Simulation summary

formula & symmetry & case & functional & remark & result \\
\hline
magnesium- and hafnium-codoped wurtzite AlN, with 12.5% and 12.5% of cation sites occupied, respectively & - & stress-free, one quasi-random Al36Mg6Hf6N48 cell & r²SCAN+rVV10 & - & average Born dynamical charge of N transverse to the c axis -2.60 e; Z*_33(N), mean, with axis 3 along c -2.81 e \\
interstitial O in amorphous In-Ga-Zn oxide (In:Ga:Zn = 10:1:1) & - & at a site where it rests at charge 0 as a peroxide ion, with O bonded to Ga at 1.86 Å, In at 2.40 Å, and O bonded to Zn at 2.19 Å, In at 2.20 Å, In at 2.22 Å, Fermi level at the conduction band minimum, against ½O2 & HSE06 (relaxed in HSE06) & a learned potential made the glass; not checked against measurements, and a related check on crystals missed; one site in one model & energy required to form the defect in charge state 0 0.97 eV; energy required to form the defect in charge state -1 -0.11 eV; energy required to form the defect in charge state -2 -0.90 eV \\
gaseous CH3NCHC(CH2)OH & - & 10 Pa in 100 Pa of N2 & unimolecular rate theory on PBE0-D3(BJ) & the same calculation in ωB97M-V missed its lab check on main-group rates; faster routes may be missing & lg(k_upper / s⁻¹) at 100 °C, one-step unimolecular decomposition, sum over channels -27.4; lg(k_upper / s⁻¹) at 200 °C, one-step unimolecular decomposition, sum over channels -17.6; lg(k_upper / s⁻¹) at 300 °C, one-step unimolecular decomposition, sum over channels -11.2; lg(k_upper / s⁻¹) at 400 °C, one-step unimolecular decomposition, sum over channels -6.6; temperature at which the upper bound on the total single-step unimolecular decomposition rate constant reaches 0.01 s⁻¹ 550 °C \\
adlayer of NiCp on Al/Ni-terminated NiAl(110) & - & 0.94 nm² cell & optB88-vdW//rev-vdW-DF2 & not checked against measurements & average formation energy per adsorbate with respect to solid Ni, CH4 gas and H2 gas, 1.1 adsorbates/nm² 4.93 eV; average formation energy per adsorbate with respect to solid Ni, CH4 gas and H2 gas, 2.1 adsorbates/nm² 4.97 eV; average formation energy per adsorbate with respect to solid Ni, CH4 gas and H2 gas, 3.2 adsorbates/nm² 5.13 eV; average formation energy per adsorbate with respect to solid Ni, CH4 gas and H2 gas, 4.3 adsorbates/nm² 5.39 eV \\
hcp Ru (10-15)[1-210] symmetric tilt grain boundary & - & - & RPBE & the same calculation in r2SCAN missed its lab check & grain boundary energy per unit area 1.671 J m⁻² \\
pristine CoSi2(111) terminated by a complete Si–Co–Si triple layer & - & surface Co atom (bonded to 7 Si, and to P of the adsorbate; 0.4 Å below the adsorbate-free surface's top heavy atom) beside intact adsorbed PH3, coverage 0.91 per nm² & r²SCAN on r²SCAN+rVV10 geometries & - & ground-state Bader charge of Co -0.83 e; Co Bader charge (core-hole state, incl. hole charge) -0.59 e \\
clean a-InGaZnO4 slab & - & surface O atom (bonded to Ga, and to Mo of the adsorbate; 0.3 Å above the adsorbate-free surface's top heavy atom) beside reacted MoO2Cl2 (split into ClMoO2 (on Ga and O) and Cl (on Zn)), coverage 0.86 per nm² & HSE06 ΔSCF on r²SCAN+rVV10 geometries & its lab check passed, but had no case like this; one small patch, and a learned potential made the glass; other products may be lower; less sure, as electrons probably drifted into a level that the hole pulls down & E_B(O 1s) (adsorbate-free surface E_vac = 0, calibrated to one experimental line) 538.10 eV; O 1s core-level shift with respect to the substrate line 2.06 eV \\
hexagonal lanthanum sesquioxide & P-3m1 & Rh_La & HSE06 & - & shortest Rh–O bond length, q = 0 1.86 Å; distance of the Rh atom from the lattice site, charge 0 1.06 Å; shortest Rh–O bond length, q = -1 1.96 Å; distance of the Rh atom from the lattice site, charge -1 1.11 Å; shortest Rh–O bond length, q = -2 2.06 Å; distance of the Rh atom from the lattice site, charge -2 1.25 Å \\
Si-O bond breaking by H2O in the water-solvated Si(OH)2F-OSiH3 cluster model of SiO2 & - & 3 further explicit waters, in pure water, associative path & ωB97M-V/SMD//B3LYP-D4 & this method missed its lab check; in ωB97M-V/SMD it lies below a neighboring minimum, so is no barrier from that side & ΔG of TS2 vs. separated reactants (H transfer, 25 °C) 46.8 kJ mol⁻¹ \\
indium mononitride & P6_3mc & Bi_N at the (0001) I2 stacking fault, charge 0 & HSE06 on r²SCAN geometries & not checked against measurements & segregation energy at the site closest to the fault plane (negative = bound) -0.232 eV \\
hexagonal boron nitride & - & V_B-H_i associate, at the measured lattice, charge -1, C2v symmetry, local vibrational mode: the only one, mainly a stretch of N-H & HSE06 & - & ω_harm 3291 cm⁻¹ \\
one Mo atom on free-standing nanoporous graphene with a H-terminated one-ring pore (6 C atoms removed, 6 rim atoms each bonded to one H) & - & - & r²SCAN+rVV10 & this method missed its lab check & energy at the top of the pass-through barrier, relative to the atom far from the sheet 2.41 eV; E_TS for penetration vs. bulk Mo 8.41 eV; energy relative to an adatom on the pristine sheet at the transition state for passing through 2.71 eV \\
isolated system of one neutral sodium atom and one neutral cobalt atom & - & lowest electronic state found, head-on collision, by centre-of-mass energy & scalar-relativistic ωB97M-V & not checked against measurements & classical turning point at 1000 eV 0.4176 Å; classical turning point at 3000 eV 0.2738 Å \\
the aqueous cleavage of the Si-Si bond of SiH2(OH)-SiF3 (a cluster model of silicon) by water & - & 3 further explicit waters, in pure water, associative path & ωB97M-V/SMD//B3LYP-D4 & this method missed its lab check & Gibbs free energy of the reactant complex relative to the separated reactants at 25 °C 12.4 kJ mol⁻¹; free energy of intermediate 1 (adduct) at 25 °C with respect to the separated reactants 25.6 kJ mol⁻¹; Gibbs energy ΔG of the 2nd intermediate (addition complex) relative to the infinitely separated reactants at 25 °C 49.2 kJ mol⁻¹; relative free energy ΔG of the bond-cleaved intermediate Int3 bearing a new group on the centre at 25 °C (separated reactants taken as zero) 24.8 kJ mol⁻¹; Gibbs free energy change from the separated reactants to the product complex at 25 °C -99.2 kJ mol⁻¹ \\
gaseous GaH3(py) & - & name: trihydrido(pyridine)gallium & binary-encounter-Bethe (BEB) theory on Hartree-Fock orbitals with an ωB97M-V threshold & not checked against measurements & total electron ionization cross section at 10 eV 0.0852 Å²; total electron ionization cross section at 12 eV 0.929 Å²; total electron ionization cross section at 15 eV 2.67 Å²; total electron ionization cross section at 20 eV 5.78 Å²; total electron ionization cross section at 30 eV 10.5 Å²; total electron ionization cross section at 50 eV 14.6 Å² \\
unimolecular decomposition HfF2(OH)⁻ → OH + HfF2⁻ in vacuum & - & - & ωB97M-V//ωB97X-D3(BJ) & not checked against measurements & D(0 K) 5.58 eV \\